Computed values

(0001) face of hexagonal-phase La$_{2}$O$_{3}$ after hydroxylation, with OH at an areal density of 10.0 nm⁻², Cl atom (bonded to La of the surface; accepting 4 H bonds from O) of reacted SiCl4 (split into Cl3Si (on O) and Cl (on La)), at a coverage of 0.83/nm²; r2SCAN+rVV10 (remark: one of several forms of this termination; the surface is metastable, as it has a lower form; other products may be lower); Cl(adsorbate)-La(surface) bond distance 3.06 Å; shortest H···acceptor distance among hydrogen bonds accepted from O 2.19 Å; height above the topmost non-hydrogen atom of the adsorbate-free surface 1.2 Å